When CaAgGe (P-62m) (+1% biaxial strain in the (0001) plane) is calculated with r2SCAN, the mean density of states in a window of roughly ±0.2 eV centred on EF is 0.523 states/eV per atom, the strain energy per atom is 1.440 meV per atom and the mean in-plane normal stress in the tension-positive convention is 1.046 GPa.
When Ta2MoGa (Fm-3m) (on the lattice of Ta2MoHg) is calculated with PBEsol, the lowest zone-centre optic mode frequency (negative when imaginary) is 62.24 cm⁻¹.
When 4H-SiC (+0.8% uniaxial strain along [1-100]) is calculated with PBEsol, the directional harmonic mean hole mass ⟨1/mh*⟩⁻¹ is 0.764 m_0, the strain energy per atom is 0.816 meV per atom and the σ (uniaxial, tension positive) is 3.688 GPa. As measured, unstrained SiC (4H, P63mc) has a hole mass of 1 m_e (300 K).
We ran PBEsol on InGa4N3Sb2 (Cm) and found that its volume is 18 A^3/atom.
We ran PBE on Ga2AlN2As (P3m1) and found that its volume is 15 A^3/atom.
When alpha-Si3N4 (P31c) is calculated with PBEsol (remark: doubtful), the directional harmonic mean hole mass ⟨1/mh*⟩⁻¹ is 1.382 m_0.
We ran rev-vdW-DF2 on Ba2CuB6O12 (R-3) (remark: doubtful) and found that its mean density of states in a window of roughly ±0.4 eV centred on EF is 0.135 states/eV per atom and its spin polarization ratio near the Fermi energy is -94.37 %.
We ran PBEsol+D3(BJ) on RbAgAu6S4 (Cm) (on the lattice of RbKAu6S4) and found that its calculated lowest direct band-gap energy E_dir is 0.785 eV.